1. CH3O/Ir(211) (methylcyclopentadienyl precoverage 1.6 nm⁻²), 1.82 nm² cell: rev-vdW-DF2 (remark: this method missed its lab check on clean surfaces) formation energy (against CH4(g), H2O(g) and H2(g)) 0.39 eV
2. cyclic adsorbate cyclo[CH(O)CHCHCHCHCH] on a Rh(100) slab: rev-vdW-DF2 (remark: this method missed its lab check) formation energy (against H2O(g), CH4(g) and H2(g)) 4.86 eV
3. Si_Al defect near the interface between amorphous Al2O3 and the amorphous InGaZn4O7 beneath it, 5.2 Å into the amorphous Al2O3 from interface 1, at a site bonded to 4 O, Fermi level at the VBM of amorphous InGaZn4O7, against Si and fcc Al: HISS (remark: one site in one model; a hybrid's energy for a metal is a doubtful reference; not checked against measurements) formation energy (charge +1) -1.89 eV
4. CH2C(CH2)N adsorbate on the NiSi(111) slab with mixed Ni–Si termination and a pre-existing Ni adlayer of 2.6 atoms/nm², 1.16 nm² cell: rev-vdW-DF2 (remark: this method missed its lab check on clean surfaces) formation energy (against CH4(g), NH3(g) and H2(g)) 2.81 eV
5. atomic H on Al–Ni-terminated NiAl(110) in the presence of 6.4 adsorbed NH per nm², 0.94 nm² cell: r2SCAN+rVV10//rev-vdW-DF2 (remark: the same calculation in rev-vdW-DF2 missed its lab check on clean surfaces) formation energy (against H2(g)) -0.55 eV, change in adsorption energy from the clean surface (positive if weaker) -0.10 eV
6. Ga replacing Al near the interface between an Al2O3 overlayer and GaN(0001), 1.7 Å into the amorphous Al2O3 from interface 1, the Ga face, (0001), of GaN against Al2O3, at a site bonded to 5 O, Fermi level at the VBM of GaN, against α-Ga and fcc Al: r2SCAN (remark: one site in one model; includes a wider rearrangement of the stack; not checked against measurements) formation energy (charge 0) 2.57 eV
7. O vacancy near the interface of HfO2/SiO2 on Si(001) (model 2), 0.1 Å into the amorphous SiO2 from interface 3, the second interface of SiO2 with HfO2, at a site bonded to 1 Hf + 1 Si, Fermi level at the VBM of Si, against O2 molecules: HISS (remark: one site in one model; not checked against measurements) formation energy (charge 0) 6.10 eV
8. IrF adsorbed on Al/Ir-terminated IrAl(110) precovered with 15.6 Al per nm², 1.02 nm² cell: optB88-vdW//rev-vdW-DF2 (remark: the same calculation in rev-vdW-DF2 missed its lab check on clean surfaces) formation energy (against Ir(s), HF(g) and H2(g)) -1.03 eV, change in adsorption energy from the clean surface (positive if weaker) -1.73 eV